Relaxed structures from a DFT study of Y on Hf's site in a stack of amorphous HfO2 between TiN(001) electrodes with 5.2 more O per nm²

They can include metastable forms and reference structures, such as a clean host or a free molecule. Learned potentials proposed many of the starting structures, and made any amorphous part.

A periodic cell (Hf52N65O118Ti65Y), relaxed in r2SCAN:
301
Lattice="10.79 0 0 0 10.79 0 0.7237 -0.3621 28.615" pbc="T T T"
Ti 10.082 3.108 0.047
N 2.101 10.192 0.027
Ti 4.342 10.65 0.026
N 3.893 1.89 0.126
N 9.679 5.188 0.082
N 3.003 6.05 0.108
N 7.205 6.859 0.122
Ti 2.487 8.143 0.06
N 8.857 9.348 0.117
N 6.345 0.236 0.202
N 10.466 1.066 0.224
N 7.987 2.703 0.224
N 1.36 3.52 0.195
N 5.542 4.379 0.176
N 0.518 7.692 0.16
N 4.762 8.554 0.164
Ti 6.388 0.25 2.233
N 8.421 0.632 2.215
Ti 10.455 1.012 2.239
N 1.778 1.463 2.184
Ti 3.901 1.89 2.227
N 5.938 2.295 2.216
Ti 7.975 2.696 2.233
N 10.076 3.125 2.199
N 3.449 3.959 2.174
Ti 5.535 4.355 2.226
N 7.604 4.787 2.192
Ti 9.665 5.218 2.243
N 0.948 5.616 2.188
Ti 3.015 6.032 2.222
N 5.111 6.456 2.185
Ti 7.214 6.866 2.235
N 9.251 7.278 2.185
Ti 0.487 7.722 2.22
N 2.601 8.123 2.162
Ti 4.721 8.54 2.203
N 6.783 8.945 2.188
Ti 8.866 9.359 2.217
N 0.11 9.772 2.241
Ti 2.13 10.196 2.209
N 4.265 10.603 2.173
Ti 1.378 3.521 2.251
Ti 1.778 1.459 4.316
N 3.858 1.881 4.334
N 8.005 2.707 4.349
Ti 10.076 3.118 4.318
N 1.368 3.542 4.347
Ti 3.447 3.951 4.308
N 5.519 4.366 4.329
Ti 7.597 4.781 4.334
N 9.668 5.204 4.329
Ti 0.947 5.616 4.314
N 3.027 6.031 4.316
Ti 5.102 6.45 4.33
N 7.183 6.865 4.318
Ti 9.255 7.287 4.345
N 0.534 7.697 4.34
Ti 2.617 8.12 4.312
N 4.687 8.529 4.316
Ti 6.763 8.948 4.33
N 8.838 9.357 4.345
N 2.193 10.187 4.322
Ti 4.266 10.602 4.293
N 6.348 0.224 4.354
Ti 8.423 0.637 4.367
N 10.492 1.05 4.356
Ti 5.938 2.288 4.356
Ti 0.113 9.778 4.372
Ti 1.374 3.532 6.443
Ti 5.518 4.327 6.424
Ti 9.684 5.187 6.437
Ti 3.002 6.001 6.413
N 5.104 6.439 6.444
Ti 7.2 6.874 6.411
Ti 4.697 8.563 6.42
N 4.271 10.602 6.437
Ti 6.321 0.223 6.478
N 8.418 0.636 6.501
Ti 10.505 1.067 6.467
N 1.782 1.473 6.48
Ti 3.85 1.873 6.462
N 5.93 2.283 6.491
Ti 8.015 2.691 6.459
N 10.085 3.124 6.462
N 3.444 3.947 6.463
N 7.595 4.782 6.466
N 0.949 5.614 6.463
N 9.257 7.288 6.486
Ti 0.528 7.7 6.45
N 2.613 8.111 6.461
N 6.755 8.943 6.487
Ti 8.811 9.373 6.468
N 10.914 9.774 6.503
Ti 2.221 10.211 6.451
N 10.527 1.07 8.527
N 3.836 1.889 8.502
N 7.989 2.716 8.499
N 1.386 3.536 8.54
N 5.55 4.337 8.498
N 9.639 5.206 8.465
N 3.013 5.997 8.463
N 7.182 6.862 8.457
N 4.687 8.522 8.483
N 2.221 10.208 8.502
N 6.323 0.213 8.58
Ti 5.122 6.396 8.55
N 0.557 7.71 8.56
Ti 2.668 8.104 8.642
N 8.804 9.356 8.566
Ti 7.634 4.795 8.696
Ti 9.21 7.316 8.741
Ti 10.949 9.806 8.74
Ti 8.414 0.634 8.845
Ti 1.777 1.508 8.844
Ti 5.94 2.289 8.811
Ti 0.942 5.588 8.778
Ti 6.671 8.898 8.817
Ti 10.063 3.115 8.874
Ti 3.432 3.957 8.859
Ti 4.239 -0.107 9.036
O 5.12 6.138 10.375
O 0.623 5.59 10.512
O 2.841 8.031 10.463
O 0.277 9.828 10.542
O 8.561 0.848 10.563
O 5.703 2.417 10.591
O 9.916 3.315 10.576
O 3.711 3.85 10.641
O 7.635 4.863 10.569
O 9.243 7.279 10.576
O 6.411 8.546 10.631
O 4.154 0.222 10.73
O 1.889 1.518 10.703
Hf 5.794 4.374 11.364
Y 0.778 7.715 11.429
Hf 4.456 7.611 11.635
Hf 9.588 5.092 11.707
Hf 3.733 2.044 11.958
Hf 7.991 8.406 11.979
Hf 1.027 0.206 12.082
Hf 8.461 1.434 12.495
O 7.208 2.997 12.549
O 7.485 10.39 12.461
O 1.709 9.251 12.733
O 5.41 6.071 12.789
O 2.931 6.864 12.826
O 9.787 8.759 12.758
O 10.832 6.233 12.883
O 8.254 6.417 12.864
O 10.402 1.201 12.984
O 2.349 3.581 13.006
O 4.794 3.631 13.048
O 4.574 9.029 13.005
O 2.533 0.984 13.207
O 9.859 3.795 13.151
O 4.992 1.142 13.582
O 6.975 8.274 13.747
Hf 3.378 5.202 13.911
Hf 6.14 10.155 14.023
Hf 0.719 3.356 14.176
Hf 9.778 7.364 14.197
Hf 2.867 8.652 14.284
Hf 6.254 2.817 14.433
O 7.529 1.153 14.467
Hf 6.639 6.304 14.454
O 7.397 4.465 14.744
O 1.614 4.977 15.026
O 0.839 7.823 14.974
Hf 3.336 0.961 15.205
O 4.923 5.2 15.263
O 4.413 9.887 15.266
O 1.916 10.153 15.299
O 3.237 6.997 15.48
O 1.706 2.136 15.583
O 8.522 6.459 15.6
O 9.28 8.84 15.559
O 10.096 0.679 15.877
O 4.764 2.401 15.889
O 10.182 3.37 15.873
O 6.862 9.957 16.006
O 6.188 7.34 16.208
Hf 11.017 9.584 16.286
Hf 8.689 4.524 16.411
Hf 8.206 0.748 16.545
O 7.379 2.722 16.482
Hf 1.397 6.518 16.572
Hf 4.581 6.385 17.089
Hf 7.902 8.222 17.068
O 3.564 0.447 17.224
Hf 11.16 2.02 17.161
O 10.488 5.588 17.199
Hf 5.09 9.822 17.314
O 0.7 8.098 17.547
Hf 5.669 2.744 17.708
O 4.022 8.243 17.695
O 8.986 9.908 17.776
O 0.788 0.087 17.865
O 6.455 0.786 17.924
O 5.781 4.752 17.875
O 2.753 5.8 17.898
O 9.358 1.69 18.151
O 8.179 6.693 18.328
O 8.418 4.329 18.38
O 6.512 8.875 18.515
O 1.756 2.246 18.622
Hf 2.653 0.426 19.049
Hf 9.96 5.912 19.126
O 4.526 2.033 19.253
O 10.688 3.942 19.436
O 4.939 6.479 19.389
Hf 10.095 10.489 19.422
O 4.554 10.236 19.46
Hf 6.88 5.479 19.612
O 6.817 2.832 19.667
Hf 8.886 2.853 19.875
O 9.704 8.354 19.876
Hf 6.292 0.655 19.997
Hf 2.94 6.104 20.017
O 0.942 6.537 20.004
O 1.33 9.904 19.987
O 2.965 4.106 20.172
O 8.325 0.661 20.35
Hf 5.264 8.362 20.264
O 10.601 1.512 20.487
Hf 1.279 2.97 20.596
O 7.155 7.291 20.614
O 8.682 5.067 20.656
O 3.073 8.01 20.795
O 2.66 1.353 20.875
Hf 4.482 3.031 21.039
Hf 0.802 8.317 21.077
O 5.677 4.654 21.342
O 6.438 9.756 21.282
Hf 8.51 8.463 21.623
O 10.17 9.893 21.573
O 5.534 1.423 21.765
O 8.92 2.875 21.984
O 0.608 4.295 22.046
O 9.897 7.129 22.143
O 3.002 5.903 22.152
O 5.233 7.415 22.169
Hf 9.589 0.955 22.364
O 3.882 9.984 22.416
O 3.085 2.978 22.604
Hf 9.451 4.982 22.667
Hf 2.739 0.811 22.872
O 0.713 1.393 23.009
O 1.414 8.357 23.029
O 8.168 10.29 22.968
Hf 3.483 7.848 23.073
Hf 5.812 -0.177 23.166
Hf 5.885 5.612 23.171
O 7.748 5.978 23.216
Hf 2.028 4.72 23.471
O 4.245 1.121 24.237
O 6.422 3.756 24.244
O 10.907 5.722 24.194
O 6.843 1.109 24.4
O 9.308 3.871 24.422
O 3.954 4.516 24.419
O 9.453 1.169 24.537
O 6.582 9.185 24.457
O 1.871 -0.057 24.572
O 2.422 6.604 24.623
O 4.975 6.794 24.582
O 9.658 8.812 24.609
O 4.039 9.07 24.687
Hf 11.231 7.7 24.753
O 1.234 3.339 24.855
Hf 4.871 2.817 25.095
Hf 8.316 10.155 25.12
Hf 11.411 1.446 25.212
Hf 7.927 2.612 25.237
Hf 10.508 4.594 25.956
Hf 5.592 8.256 25.955
Hf 3.68 5.768 26.077
Hf 2.962 9.92 26.102
O 1.234 8.82 26.361
O 6.234 2.508 26.558
O 10.18 6.648 26.571
O 10.231 -0.222 26.739
O 2.267 1.034 26.748
O 8.079 0.976 26.747
O 8.488 4.191 26.734
O 7.516 8.792 26.73
O 10.645 2.653 26.803
O 4.034 3.759 26.764
O 1.7 5.228 26.759
O 5.694 6.231 26.8
O 3.596 7.791 26.819
O 4.953 10.133 26.793
Ti 11.355 9.535 28.038
Ti 9.132 0.371 28.221
Ti 6.731 1.886 28.223
Ti 10.012 6.858 28.372
Ti 8.292 4.41 28.519
Ti 2.456 1.129 28.584
Ti 4.189 3.554 28.599
Ti 1.683 5.218 28.594
Ti 5.887 6.096 28.593
Ti 7.54 8.591 28.552
